First-principles data

hydroxylated α-cristobalite SiO2(101) (single silanols, 4.9 OH/nm²), C atom (in a molecule with no bond to the surface; bonded to O and 2 C; one of 2 alike) of intact adsorbed acetylacetone (enol), adsorbate coverage of 0.61 per nm²
functional: PBEsol ΔSCF on r²SCAN+rVV10 geometries
remark: its lab check passed, but had no case like this
carbon 1s ionisation energy referred to the adsorbate-free surface's vacuum level after calibration against a single measured line: 293.11 eV

pristine Cu(111), C atom (bonded to 3 H and Sb; one of 3 alike) of intact adsorbed SbMe3, adsorbate coverage of 1.14 per nm²
functional: PBEsol ΔSCF on r²SCAN+rVV10 geometries
remark: its lab check passed, but had no case like this
C 1s core-level binding energy relative to E_F (calibrated against one experimental peak): 284.25 eV

amorphous Al2O3 with 7.2 OH groups/nm², C atom (in C3H9Si; bonded to 3 H and Si; one of 3 alike) of the adsorbed product of the step O-H* + SiMe3(NMe2) → O-SiMe3* + HNMe2, adsorbate coverage of 0.90 per nm²
functional: HSE06 ΔSCF on r²SCAN+rVV10 geometries
remark: its lab check passed, but had no case like this; one small patch, and a learned potential made the glass; the surface is metastable, as it has a lower form; the product may have lower forms
carbon 1s ionisation energy referred to the adsorbate-free surface's vacuum level after calibration against a single measured line: 288.69 eV

pristine Mo(110), C atom (bonded to 2 H, C and Ru; one of 2 alike) of intact adsorbed tricarbonyl(2,3-dimethylbutadiene)ruthenium, adsorbate coverage of 0.89 per nm²
functional: r²SCAN ΔSCF on r²SCAN+rVV10 geometries
remark: its lab check passed, but had no case like this; at best metastable, as a reacted form is lower
C 1s core-level binding energy relative to E_F (calibrated against one experimental peak): 283.68 eV

hydroxylated m-HfO2(-111) slab with 2.3 singly coordinated and 2.3 bridge-bonded OH groups per nm² of surface, C atom (in C8H21HfN2O; bonded to 2 H, N and C; one of 4 alike) of the adsorbed product of the step O-Hf(NEt2)3* + H2O → O-Hf(NEt2)2(OH)* + HNEt2 (earlier: Hf(NEt2)4 binds at O-H and loses NEt2 as HNEt2), adsorbate coverage of 0.76 per nm²
functional: HSE06 ΔSCF on r²SCAN+rVV10 geometries
remark: its lab check passed, but had no case like this; the product may have lower forms
carbon 1s ionisation energy referred to the adsorbate-free surface's vacuum level after calibration against a single measured line: 290.76 eV

bare Ir(111), C atom (in CO; bonded to O, and to Ir of the surface; one of 2 alike) of reacted W(CO)6 (split into C4O4W (on Ir) and 2 × CO (on Ir)), coverage 0.98 per nm²
functional: r²SCAN ΔSCF on r²SCAN+rVV10 geometries
remark: its lab check passed, but had no case like this; other products may be lower
C 1s core-level binding energy relative to E_F (calibrated against one experimental peak): 286.12 eV

bare NiSi(010), in the setting Pnma, whose b is the shortest axis, C atom (in CH3AlCl; bonded to 3 H and Al) of reacted AlMe2Cl (split into CH3AlCl (on Ni and Si) and CH3 (on Si)), coverage 0.89 per nm²
functional: PBEsol ΔSCF on r²SCAN+rVV10 geometries
remark: its lab check passed, but had no case like this; the thin slab distorts; the surface is metastable, as it has a lower form; other products may be lower
C 1s core-level binding energy relative to E_F (calibrated against one experimental peak): 283.46 eV

bare Rh(111), C atom (bonded to 3 H and N; one of 3 alike) of intact adsorbed NMe3, coverage 1.01 per nm²
functional: PBEsol ΔSCF on r²SCAN+rVV10 geometries
remark: its lab check passed, but had no case like this
C 1s core-level binding energy relative to E_F (calibrated against one experimental peak): 285.34 eV